Simulation summary

LaMnRuGe2 [I-4m2] by DFT-r2SCAN -> Im ε_inter at ħω = 3 eV 13, Im ε_inter at ħω = 5 eV 8.7
barium nickel arsenide (BaNi2As2) [C2/c, No. 15] by DFT-r2SCAN -> Im ε_inter at ħω = 3 eV 6.7, Im ε_inter at ħω = 5 eV 6.5
YMgPd4Ga2 intermetallic [P4/mmm, No. 123] by DFT-r2SCAN -> Im ε_inter at ħω = 3 eV 8.2, Im ε_inter at ħω = 5 eV 6.2
yttrium copper silicide (YCu9Si2) [I4_1/amd, No. 141] by DFT-r2SCAN -> Im ε_inter at ħω = 0.5 eV 125, Im ε_inter at ħω = 0.75 eV 52, Im ε_inter at ħω = 1 eV 36, Im ε_inter at ħω = 1.25 eV 25, Im ε_inter at ħω = 1.5 eV 16, Im ε_inter at ħω = 2 eV 15
Li4Au2CdAl [P-4m2] by DFT-r2SCAN -> Im ε_inter at ħω = 3 eV 2.9, Im ε_inter at ħω = 5 eV 6.3
copper zinc iron oxide (Cu3ZnFe4O12) [Im-3, No. 204] by r²SCAN+U -> Im ε_inter at ħω = 3 eV 7.4, Im ε_inter at ħω = 5 eV 4.4
Ba2AgZn2 intermetallic [Amm2, No. 38] by DFT-r2SCAN -> Im ε_inter at ħω = 3 eV 4.4, Im ε_inter at ħω = 5 eV 3.1
gadolinium tin germanide (GdSnGe) [Cmcm, No. 63] by DFT-r2SCAN -> Im ε_inter at ħω = 3 eV 15, Im ε_inter at ħω = 5 eV 9.9